Simulation summary

Within DFT (PBEsol), C1 Ga1 Hf1 Nb1 (P3m1) is found to have a magnetic moment per atom of 0.00 μ_B/atom.
CoFe2Se4 (I-4) was studied in r2SCAN meta-GGA, where its magnetic moment per atom equals 0.43 μ_B/atom.
Ni8 O23 Sr8 (P6₃/mmc) was studied in r²SCAN+U, where its magnetic moment per atom equals 0.00 μ_B/atom.
Ir1 S1 Sb1 (Pca2₁) was studied in vdW-DF3-opt2, where its magnetic moment per atom equals 0.00 μ_B/atom.
Co1 Ga1 Gd1 (Pnma) was studied in r2SCAN meta-GGA, where its magnetic moment per atom equals 2.13 μ_B/atom.
Ag1 As1 Se2 (Pbam) was studied in r2SCAN meta-GGA, where its magnetic moment per atom equals 0.00 μ_B/atom.
Within DFT (PBE), CrPt5As (P4/mmm) is found to have a magnetic moment per atom of 0.46 μ_B/atom.
Within r²SCAN+U, Ba1 Na1 O4 V1 (P-1) is found to have a magnetic moment per atom of 0.00 μ_B/atom.
Br2 O1 V2 (I4/mmm) was studied in r²SCAN+U+rVV10, where its magnetic moment per atom equals 0.00 μ_B/atom.
Ag1 As1 Sr1 (P6₃/mmc) was studied in HSE06 hybrid DFT, where its magnetic moment per atom equals 0.00 μ_B/atom.
Within r²SCAN+U, Cl3 Ni1 O2 (Pc) is found to have a magnetic moment per atom of 0.00 μ_B/atom.
Al3 Na4 O13 Si3 (C2) was studied in r2SCAN meta-GGA (remark: the magnetic order is undecided), where its magnetic moment per atom equals 0.04 μ_B/atom.
Na4 Ni1 O4 (P4₂/nmc) was studied in r2SCAN meta-GGA, where its magnetic moment per atom equals 0.44 μ_B/atom.
Within DFT (PBE), B2 Co8 Mn9 (Cmmm) is found to have a magnetic moment per atom of 1.78 μ_B/atom.
As3 Pd4 Rh1 Sr1 (Cmcm) was studied in r2SCAN meta-GGA, where its magnetic moment per atom equals 0.00 μ_B/atom.
Ga1 N3 Zn1 Zr1 (R3m) was studied in r2SCAN meta-GGA, where its magnetic moment per atom equals 0.00 μ_B/atom.
Ti3Ta2Ni2B11 (Imm2) was studied in r2SCAN meta-GGA, where its magnetic moment per atom equals 0.00 μ_B/atom.
CaMn2Sb2 (P-3m1) was studied in r²SCAN+rVV10, where its magnetic moment per atom equals 0.00 μ_B/atom.
Co4 O7 Rb2 (C2) was studied in r²SCAN+U, where its magnetic moment per atom equals 0.00 μ_B/atom.
Mn1 Pd1 Pt1 (P4/mmm) was studied in r2SCAN meta-GGA, where its magnetic moment per atom equals 0.00 μ_B/atom.
MoAl6 (Cmcm) was studied in r2SCAN meta-GGA, where its magnetic moment per atom equals 0.00 μ_B/atom.
Cl6 Cr2 Rb1 (I-4) was studied in r²SCAN+U, where its magnetic moment per atom equals 0.78 μ_B/atom.
Cs1 Cu1 F6 Ni1 (Imma) was studied in r²SCAN+U, where its magnetic moment per atom equals 0.00 μ_B/atom.
arsenopyrite-type RhSb₂ was studied in r2SCAN meta-GGA, where its magnetic moment per atom equals 0.00 μ_B/atom.